Within rev-vdW-DF2, SbI3 (space group P63) (-3.6% uniaxial strain along [11-20]) is found to have an energy difference ΔE with respect to the unstrained lattice of 3.896 meV atom⁻¹ and a uniaxial stress (+ tensile, − compressive) of -0.841 GPa.

Within PET-MAD-S 1.6 (machine-learned potential), Ge1 Si1 (space group Ama2, orthorhombic) (under uniaxial strain of -1.6% in the [100] direction) is found to have an energy difference ΔE with respect to the unstrained lattice of 2.183 meV atom⁻¹ and a uniaxial stress (+ tensile, − compressive) of -2.067 GPa.

Within PBE, sodium lanthanum titanium oxide (NaLaTi₂O₆) (space group P4/mmm, tetragonal) (biaxial ε∥ = -1%, (110) plane) is found to have an energy difference ΔE with respect to the unstrained lattice of 2.841 meV atom⁻¹ and a mean biaxial stress (tension positive) of -3.570 GPa.

Within MACE-MPA-0 (machine-learned potential), Ge4 Si3 Sn1 (space group P3m1, trigonal) (biaxial ε∥ = +1.2%, (0001) plane) is found to have an energy difference ΔE with respect to the unstrained lattice of 2.842 meV atom⁻¹ and a mean biaxial stress (tension positive) of 1.583 GPa.